First-principles data

compound; symmetry; functional; density ρ [g/cm^3]; energy above the convex hull of competing phases [meV/atom]; E_coh per atom [eV per atom]; N(E_F) [per eV per atom]
HfAl2Ge2; P-3m1; r2SCAN meta-GGA; 6.72; 187; 4.42; 0.19